When an arsenic vacancy with H added, close to the interface between Al2O3 and As-terminated GaAs(001) (0.7 Å below the upper Al2O3/As-terminated GaAs(001) interface (interface 1), in the GaAs) is calculated with HSE06 (remark: one site in one model; includes a wider rearrangement of the stack; the defect moves or rebonds away from this site; its depth differs with its charge; not checked against measurements), the defect passivation energy with a reservoir of H2 molecules and a mid-gap Fermi level in GaAs (negative for an exothermic reaction) is -0.77 eV.
When a nitrogen dangling bond with three Ga neighbours plus an added H atom, near the interface of Si3N4 grown on the polar faces of GaN (distance from interface 2 1.0 Å, within GaN, (000-1) N-face in contact with Si3N4) is calculated with HSE06 (remark: one site in one model; a lower structure may be missing; not checked against measurements), the defect passivation energy with a reservoir of H2 molecules and a mid-gap Fermi level in GaN (negative for an exothermic reaction) is -2.25 eV.
We ran r²SCAN on a Ge vacancy with added 2 H near the interface of pseudomorphic Si0.5Ge0.5 on Si(001) (3.5 Å into the Si0.5Ge0.5 from interface 1) (remark: one site in one model; not checked against measurements) and found that its defect passivation energy with a reservoir of H2 molecules and a mid-gap Fermi level in Si0.5Ge0.5 (negative for an exothermic reaction) is -1.13 eV.
When a 3H-decorated Si vacancy near the Si3N4/Si(001) interface (in the silicon, 1.2 Å away from interface 1) is calculated with HSE06 (remark: one site in one model; includes a wider rearrangement of the stack; the carrier is trapped on other atoms nearby; not checked against measurements), the ΔE_rxn for passivation (ref. molecular H2, EF at Si midgap, neg. = exothermic) is -1.44 eV.
We ran r²SCAN on O on N's site with added H near the interface of Si3N4 on the polar faces of Al0.25Ga0.75N (4.1 Å into the Al0.25Ga0.75N from interface 1, the metal face, (0001), of Al0.25Ga0.75N against Si3N4) (remark: one site in one model; the passivant doesn't stay bonded at the defect; its depth differs with its charge; not checked against measurements) and found that its defect passivation energy with a reservoir of H2 molecules and a mid-gap Fermi level in Al0.25Ga0.75N (negative for an exothermic reaction) is 1.52 eV.
When V_O + H near the interface of a-HfO2 on a-Al2O3 (0.9 Å deep in a-Al2O3, measured from interface 1) is calculated with HISS (remark: one site in one model; a lower structure may be missing; not checked against measurements), the passivation energy with respect to molecular H2 for EF at midgap of amorphous HfO2 (exothermic < 0) is -0.30 eV.
We ran r²SCAN on Mg_Ga-H complex near the a-SiO2/a-InGaZnO4 interface (2.7 Å deep in a-InGaZnO4, measured from interface 1) (remark: one site in one model; not checked against measurements) and found that its passivation energy with respect to molecular H2 for EF at midgap of amorphous InGaZnO4 (exothermic < 0) is -2.04 eV.
We ran HISS on V_O–2H complex near the interface of a-HfO2 on a-InGa3Zn2O8 (1.4 Å deep in a-InGa3Zn2O8, measured from interface 1) (remark: one site in one model; includes a wider rearrangement of the stack; a lower structure may be missing; the passivant doesn't stay bonded at the defect; not checked against measurements) and found that its passivation energy with respect to molecular H2 for EF at midgap of amorphous InGa3Zn2O8 (exothermic < 0) is -3.88 eV.
When an O vacancy with added H near the interface of amorphous Al2O3 on amorphous InGaZnO4 (2.5 Å into the amorphous InGaZnO4 from interface 2) is calculated with r²SCAN (remark: one site in one model; the defect moves or rebonds away from this site; a lower state of another sort isn't counted; a lower structure may be missing; the passivant doesn't stay bonded at the defect; includes a wider rearrangement of the stack; not checked against measurements), the passivation energy with respect to molecular H2 for EF at midgap of amorphous InGaZnO4 (exothermic < 0) is -1.09 eV.
We ran HISS on an O vacancy with added 2 H near the interface of SiO2 on Si(001) (model 2) (5.2 Å deep in a-SiO2, measured from interface 1) (remark: one site in one model; not checked against measurements) and found that its ΔE_rxn for passivation (ref. molecular H2, EF at Si midgap, neg. = exothermic) is -1.64 eV.
When a 2H-decorated Si vacancy near the HfO2/Si(001) interface (in the silicon, 3.1 Å away from interface 1 with HfO2, top (001) face) is calculated with r²SCAN (remark: one site in one model; includes a wider rearrangement of the stack; its rebonding leaves an atom further out short of a bond; not checked against measurements), the ΔE_rxn for passivation (ref. molecular H2, EF at Si midgap, neg. = exothermic) is -1.26 eV.
When an O vacancy with added 2 H near the interface of SiO2 on relaxed Si0.25Ge0.75(001) (0.0 Å into the amorphous SiO2 from interface 1) is calculated with HISS (remark: one site in one model; not checked against measurements), the defect passivation energy with a reservoir of H2 molecules and a mid-gap Fermi level in Si0.25Ge0.75 (negative for an exothermic reaction) is -0.13 eV.